compound; symmetry; case; theory; remark; result
PbSi5C5Sn; P3m1; at 1 GPa; rev-vdW-DF2; -; ΔV/V0 -1.382 %
ScAlN2; P3m1; +2.4% uniaxial strain along [11-20]; GW (G₀W₀@PBE); -; calculated bandgap 4.04 eV
In3Ga2AlP6; C222; -; PBEsol; -; "directionally averaged hole effective mass (harmonic mean) 0.192 m0; G_Hill 39.51 GPa; isotropic Young's modulus in the Voigt–Reuss–Hill (VRH) scheme 100.9 GPa; VRH Poisson's ratio 0.277; theoretical Vickers hardness (Hv, empirical model) 5.966 GPa"
CdHgSSe; R3m; -; r²SCAN; doubtful: it includes the strain energy of another functional's geometry; E_f -0.47 eV per atom